Calculations on orthorhombic Sr6Pt2In (Immm, no. 71) with r2SCAN yield a mean Bader basin volume V_Bader of Sr of 25.7 Å^3, a mean Bader basin volume V_Bader of Pt of 42.7 Å^3 and a mean Bader basin volume V_Bader of In of 62.3 Å^3.
With r2SCAN, we obtain for tetragonal CaRhIrGe2 (I-4m2, no. 119) a mean Bader basin volume V_Bader of Ca of 13.3 Å^3, a mean Bader basin volume V_Bader of Rh of 19.1 Å^3, a mean Bader basin volume V_Bader of Ir of 22.3 Å^3 and a mean Bader basin volume V_Bader of Ge of 17.4 Å^3.
With r2SCAN, we obtain for monoclinic Ba2Ca2Ni3C5 (C2/m, no. 12) a mean Bader basin volume V_Bader of Ba of 26.5 Å^3, a mean Bader basin volume V_Bader of Ca of 14.3 Å^3, a mean Bader basin volume V_Bader of Ni of 19.1 Å^3 and a mean Bader basin volume V_Bader of C of 15.3 Å^3.
With r2SCAN, we obtain for tetragonal TiV2Al4 (I4/mmm, no. 139) a mean Bader basin volume V_Bader of Ti of 12.5 Å^3, a mean Bader basin volume V_Bader of V of 13.4 Å^3 and a mean Bader basin volume V_Bader of Al of 16.6 Å^3.